When a neutral Zn vacancy (next to 4 S) in Mg2Zn3S4Se in Cm (30-atom cell) is calculated with SOGGA11 (remark: doubtful: the moment doesn't fit the electron count, so bands are partly filled on this k-mesh), the calculated largest spacing between adjacent energy levels near the Fermi level is 2.588 eV and the calculated HOMO-LUMO energy gap ΔEHL is 0.000 eV.